Simulation summary

Calculations on a Sb substitutional on Ge in monoclinic F2 Ge2 Ho3 Li1 O8 (space group C2/c) (under the most favorable growth conditions for the defect) with r2SCAN with HSE06 band edges yield an E_form at the VBM (q = +1) of -2.27 eV, an E_form at the VBM (q = 0) of 2.02 eV and an E_form at the VBM (q = -1) of 5.93 eV. Calculations on K vacancy in K2HfH6 (space group P-62m) (in equilibrium with the phases into which the crystal would decompose) with r2SCAN with HSE06 band edges (remark: further charges may be stable) yield an E_form at the VBM (q = +2) of 0.35 eV. Calculations on a La substitutional on Ba in trigonal Ba3 Nb2 O9 Zn1 (space group P-3m1) (Wyckoff site 1a, (x, y, z) = (0, 0, 0), atomic chemical potentials minimizing the defect formation energy) with r2SCAN with HSE06 band edges (remark: further charges may be stable) yield an E_form at the VBM (q = +1) of -2.93 eV. With r2SCAN with HSE06 band edges, we obtain for Ca on Mo's site in scheelite-type CaMoO4 (space group I41/a) (in the growth that favours it most) an E_form at the VBM (q = +4) of 0.08 eV, an E_form at the VBM (q = +3) of 0.42 eV and an E_form at the VBM (q = +2) of 1.83 eV.